* Rh6AgIn5(021) surface (No. 65): DFT-r2SCAN surface energy 1.68 J/m2
* 4H-SnS2(10-13) surface (No. 186): DFT-r2SCAN surface energy 0.33 J/m2
* InMo3S3(21-30) surface (No. 176): DFT-r2SCAN (remark: perhaps lowered by a distortion) surface energy 0.16 J/m2
* KSrBiHfO6 (F-43m), (210) surface: DFT-r2SCAN (remark: may be polar) surface energy 1.29 J/m2
* Mg2Co3Si (P63/mmc), (10-10) surface: DFT-r2SCAN surface energy 1.81 J/m2
* AlZr6N4(001) surface (No. 63): DFT-r2SCAN surface energy 1.93 J/m2
* Ca2Pd2Sb(331) surface (No. 43): DFT-r2SCAN surface energy 0.84 J/m2
* Zr3SiO8(103) surface (No. 121): r2SCAN+rVV10 surface energy 1.77 J/m2